Simulation summary

(CH₃)₃CN* on Si-terminated tetragonal WSi₂(112), supercell area of 1.66 nm² / RPBE//rev-vdW-DF2 (remark: not checked against measurements; lies above a mixture of thinner and denser layers in rev-vdW-DF2) / mean formation energy per adsorbate (3.0 per nm², against CH4(g), NH3(g) and H2(g)) 4.15 eV
an adlayer of TaCp on Si-terminated TaSi2(10-12), 1.53 nm² cell / rev-vdW-DF2 (remark: not checked against measurements) / mean formation energy per adsorbate (0.7 per nm², against Ta(s), CH4(g) and H2(g)) 3.59 eV / mean formation energy per adsorbate (1.3 per nm², against Ta(s), CH4(g) and H2(g)) 3.62 eV
an adlayer of atomic F on N/Ti-terminated TiN(100), 1.07 nm² cell / rev-vdW-DF2 (remark: not checked against measurements; the surface itself rearranges; at best metastable in rev-vdW-DF2; may be far too high, as forms that rebuild the surface were set aside) / mean formation energy per adsorbate (16.8 per nm², against F2(g)) -3.32 eV
an adlayer of Cp on Sc/Si-terminated ScSi(010) (axes c < a < b), 1.16 nm² cell / r2SCAN+rVV10//rev-vdW-DF2 (remark: not checked against measurements) / mean formation energy per adsorbate (0.9 per nm², against CH4(g) and H2(g)) 4.65 eV / mean formation energy per adsorbate (1.7 per nm², against CH4(g) and H2(g)) 4.65 eV / mean formation energy per adsorbate (2.6 per nm², against CH4(g) and H2(g)) 4.75 eV / mean formation energy per adsorbate (3.4 per nm², against CH4(g) and H2(g)) 4.81 eV / mean formation energy per adsorbate (4.3 per nm², against CH4(g) and H2(g)) 5.35 eV / mean formation energy per adsorbate (5.2 per nm², against CH4(g) and H2(g)) 5.67 eV